YAlO$_2$S (P4mm), (001) in-plane biaxial strain of -3.6% | LAK | median optical transition energy 8.946 eV
epsilon-molybdenum(VI) oxide, [100]–[010] shear strain: +4.5% | r2SCAN+rVV10 | median optical transition energy 5.892 eV | strain energy 5.569 meV atom⁻¹ | shear stress 3.213 GPa
monoclinic indium niobate, +1.5% strain applied along the [010] axis | PBEsol | median optical transition energy 6.543 eV | strain energy 1.149 meV atom⁻¹ | stress along the uniaxial loading direction (positive for tension) 2.210 GPa
In$_2$Al$_5$P$_6$As (R3m) | TASK | median optical transition energy 5.818 eV
Cs2Ba2PAs (P4mm) | PBEsol | median optical transition energy 3.209 eV | hole effective mass m$_h$* harmonically averaged over directions 0.966 m_0
HfV$_2$WO$_{10}$ (P4), pressurized to 7.5 GPa | r2SCAN | median optical transition energy 5.832 eV
Li$_8$Se$_3$SO$_{16}$ (P2) | mBJ | median optical transition energy 13.99 eV
In$_4$Al$_2$NAs$_5$ (P3m1), pressurized to 4.5 GPa | TASK (remark: doubtful: so small a gap may close between the k-points) | median optical transition energy 5.111 eV